Simulation summary

Q: What does HSE06+D3 give for PbS₂Sn (Pmc2₁)?
A: The theoretical band gap is 1.1 eV.
In the lab, PbS2Sn (Pnma) shows an optical gap of 1.05 eV.

Q: What does r²SCAN+rVV10 give for CsK₂P (P3̄m1)?
A: The theoretical band gap is 0.6 eV.